First-principles data

CH₃C(CH₃)CH₃ on the (0001) surface of ruthenium by r2SCAN+rVV10//rev-vdW-DF2 (remark: the same calculation in rev-vdW-DF2 missed its lab check) -> formation energy (against CH4(g) and H2(g)) 2.08 eV
cyclo-CH₂CH₂CHCHCH adsorbed on Rh(211) by RPBE//rev-vdW-DF2 (remark: the same calculation in rev-vdW-DF2 missed its lab check) -> formation energy (against CH4(g) and H2(g)) 4.86 eV
F interstitial in amorphous In-Ga-O (In:Ga = 1:5), at a site where it rests at charge -1 as a fluoride ion, with F bonded to Ga at 1.98 Å, Ga at 2.01 Å, Fermi level at the conduction band minimum, against ½F2 by HSE (remark: a learned potential made the glass; not checked against measurements; one site in one model) -> formation energy (charge -1) -3.27 eV
F_O in amorphous In-Ga-Zn-O (In:Ga:Zn = 1:2:1), at an O site originally bonded to Ga at 1.84 Å, Zn at 1.92 Å, In at 2.10 Å, Fermi level at the conduction band minimum, against ½F2 and ½O2 by r²SCAN (remark: a learned potential made the glass; not checked against measurements; one site in one model) -> formation energy (charge +1) -0.75 eV
AlH(N(CH₃)₂) adsorbed at the Al/Co-terminated (110) face of CoAl by r2SCAN+rVV10//rev-vdW-DF2 (remark: the same calculation in rev-vdW-DF2 missed its lab check; the slab's lower magnetic state isn't used) -> formation energy (against Al(s), CH4(g), NH3(g) and H2(g)) -0.64 eV
SiCl2I adsorbed on Si-terminated C49-TiSi2(021) (axes a < c < b) by optB88-vdW//rev-vdW-DF2 (remark: the same calculation in rev-vdW-DF2 missed its lab check; the surface itself rearranges; a bond is so stretched that an adsorbate may be little more than its pieces; some starts fell apart, so it may be short-lived) -> formation energy (against HCl(g), SiH4(g), HI(g) and H2(g)) -3.34 eV
interstitial O₂ in amorphous In-Ga-O (In:Ga = 3:1), at a site beside a void where it rests at charge 0 as a triplet O2 molecule, with O bonded to no metal, and O bonded to In at 2.49 Å, Fermi level at the conduction band minimum, against O2 gas by r²SCAN (remark: a learned potential made the glass; not checked against measurements, and a related check on crystals missed; without dispersion; one site in one model; in a larger cell the conduction band may take its electrons) -> formation energy (charge -1) 0.65 eV
Ti(CH3CH(CH3)O)N adsorbed on N/Ti-terminated TiN(100) by r2SCAN+rVV10//rev-vdW-DF2 (remark: the same calculation in rev-vdW-DF2 missed its lab check) -> formation energy (against Ti(s), CH4(g), H2O(g), NH3(g) and H2(g)) 0.68 eV
interstitial H near the interface of Al2O3 on As-terminated In0.5Ga0.5As(001), 0.3 Å into the amorphous Al2O3 from interface 2, the lower As-terminated (001) face of In0.5Ga0.5As against Al2O3, bonded to 1 O at charge +1, bonded to 2 Al at charge -1, Fermi level at the VBM of In0.5Ga0.5As, against H2 molecules by r²SCAN (remark: one site in one model; its depth differs with its charge; not checked against measurements) -> formation energy (charge -1) 0.92 eV
CHC on the Si-terminated (110) surface of Mo₅Si₃ by rev-vdW-DF2 (remark: this method missed its lab check) -> formation energy (against CH4(g) and H2(g)) 2.77 eV
vacant N site near the interface of SiO₂ on Si₃N₄, 5.0 Å into the amorphous Si3N4 from interface 2, at a site bonded to 3 Si, Fermi level at the VBM of amorphous Si3N4, against N2 molecules by HSE (remark: one site in one model; not converged with the cell's size; not checked against measurements) -> formation energy (charge -2) 8.60 eV, formation energy (charge -3) 13.25 eV
Mo(C2H5)Cp2Cl adsorbed on Mo(110) by optB88-vdW//rev-vdW-DF2 (remark: the same calculation in rev-vdW-DF2 missed its lab check; some starts fell apart, so it may be short-lived) -> formation energy (against Mo(s), CH4(g), HCl(g) and H2(g)) 7.60 eV
F_i in amorphous Ga₂O₃, at a site where it rests at charge -1 as a fluoride ion, with F bonded to Ga at 1.96 Å, Ga at 2.24 Å, Fermi level at the conduction band minimum, against ½F2 by HSE (remark: a learned potential made the glass; not checked against measurements; one site in one model) -> formation energy (charge -1) -4.12 eV
Co(cyclo[C(CHCH3)CHCHCHCH]) adsorbed on Co(0001) by rev-vdW-DF2 (remark: this method missed its lab check) -> formation energy (against Co(s), CH4(g) and H2(g)) 6.79 eV
oxygen interstitial (O_i) in a-In-Ga-Zn-O with In:Ga:Zn = 2:3:1, at a site where it rests at charge 0 as a peroxide ion, with O bonded to Ga at 1.95 Å, In at 2.11 Å, and O bonded to Ga at 2.09 Å, In at 2.17 Å, In at 2.27 Å, Fermi level at the conduction band minimum, against ½O2 by HSE06 (relaxed in HSE06) (remark: a learned potential made the glass; not checked against measurements, and a related check on crystals missed; one site in one model; a lower form of another sort isn't counted) -> formation energy (charge -1) 0.31 eV
Ir(C₂H₄)₂(ads) on IrSi(011) (b < a < c setting) with outermost Si layer by optB88-vdW//rev-vdW-DF2 (remark: the same calculation in rev-vdW-DF2 missed its lab check) -> formation energy (against Ir(s), CH4(g) and H2(g)) 2.86 eV